When wurtzite Al0.67Sc0.33N co-doped with Zn (2.08% of cation sites) and Si (2.08% of cation sites) (σ = 0, single SQS configuration, Al30Sc16SiZnN48) is calculated with LDA (remark: the same calculation in r2SCAN+rVV10 missed its lab check), the ε_∞,⊥ is 5.39 and the out-of-plane optical dielectric constant (parallel to c) is 5.71. When MoO2Cl2 adsorbed on a full inhibitor layer of 3-hexyne (bound by hexyne + H* → C6H11*; 2.7 per nm²), less one molecule per cell, on amorphous TiO2 with 4.1 OH per nm² (1.46 nm² cell) is calculated with optB88-vdW//r2SCAN+rVV10 (remark: not checked against measurements; includes a rearrangement of the surface; one patch of a glass that a learned potential made), the non-dissociative adsorption energy (negative if bound) is -0.99 eV. When a freestanding (011)-oriented nonpolar Pbcn ZrO2 thin film with a thickness of 8 cation layers (planes indexed using lattice constants 5.0, 5.6, 5.2 Å, after adsorption of 2 H2O on each face of the 38 Å² cell) is calculated with one-shot HSE06 on r2SCAN+rVV10 orbitals and geometries (remark: not checked against measurements), the bulk energy difference ΔE, parent phase minus monoclinic (P21/c) phase is 108.6 meV per cation. When the reaction MoCp2* → Mo(Cp)* + (Cp)* on Mo(110) is calculated with rev-vdW-DF2 (remark: this method puts whole depositions too far uphill), the ΔE_rxn (species adsorbed separately) is -0.10 eV. We ran r2SCAN on a vacancy of O next to interstitial H in bixbyite In2O3 (Ia-3) (net spin 1 μB at charge +2 and 0 μB at charge +1, in a metastable form at charge +1) (remark: one charge is never the lowest (negative U); the pair isn't bound at some charges; such values missed their lab check) and found that its E_rel (q = +2, from the q = +1 geometry) is 0.38 eV, its Huang–Rhys factor in charge state +2, starting from the geometry of charge state +1 is 17, its ħΩ (charge +2, +2/+1 configuration coordinate) is 11 meV and its ħΩ (charge +1, +2/+1 configuration coordinate) is 11 meV. We ran rev-vdW-DF2 on gaseous Cu(C5H2F7N2)2 (C5H2F7N2 has SMILES N=C(C(F)=C([NH-])C(F)(F)F)C(F)(F)F) (from the crystal with space group P21/c, 2 formula units per primitive cell) and found that its molecular dipole moment is 0.00 D, its lowest harmonic vibrational frequency is 16 cm^-1 and its average copper–nitrogen bond length is 1.942 Å. We ran ωB97M-V without VV10//ωB97X-D3(BJ) on gaseous Mo(O)Me (name: methyloxomolybdenum) and found that its molecular dipole moment is 2.52 D. When a freestanding Hf0.5Zr0.5O2 membrane with (001) faces and 6 cation layers, derived from the monoclinic P21/c polymorph (layered Hf/Zr ordering, 1 adsorbed HCl per face, 27 Å² surface cell) is calculated with r2SCAN+rVV10 (remark: not checked against measurements; sensitive to the arrangement of H; the k-mesh can miss a band edge), the electron affinity (E_vac − bulk E_C), higher-E_vac face is 3.81 eV and the electron affinity measured from the bulk E_C to the lower of the two surface vacuum levels is 3.13 eV. We ran PBEsol on the junction with 7 monolayers of bcc Mo(110) between two fcc Cu(111) electrodes (stack listed bottom to top, 10:8:10 surface unit cells, maximum strain 1.1%, twist between close-packed rows of successive crystals 6° then 6°, leads aligned) (remark: the same calculation in r2SCAN missed its lab check; an idealized interface) and found that its work of adhesion between the molybdenum and the upper copper is 3.83 J/m². When a 3-layer stack of InSe in AbbA CaaC AccA stacking (sites lettered from the bottom, anions in capitals) is calculated with LDA (remark: not checked against measurements; the LDA lacks long-range dispersion), the binding energy per interface between layers is 10.05 meV/Å^2. When N on O's site with added H near the interface of amorphous HfO2 on amorphous InGa3Zn2O8 (6.4 Å into the amorphous InGa3Zn2O8 from interface 1) is calculated with r2SCAN (remark: one site in one model; includes a wider rearrangement of the stack; its depth differs with its charge; not checked against measurements), the E_b (positive if bound) vs. interstitial H 4.9 Å into amorphous InGa3Zn2O8, E_F at the valence band maximum of amorphous InGa3Zn2O8 is -0.42 eV. We ran LC-ωPBE-D3(BJ)/SMD//B3LYP-D4 on the aqueous cleavage of the Si-C bond of Si(OH)3-C2H5 (a cluster model of a low-k film, as made or after a plasma) by water (3 additional explicit water molecules, pure water, direct pathway without an adduct, not the lowest path found) (remark: this method missed its lab check) and found that its effective activation Gibbs energy at 25 °C (maximum rise above the lowest preceding minimum, reactants included) is 206.4 kJ/mol.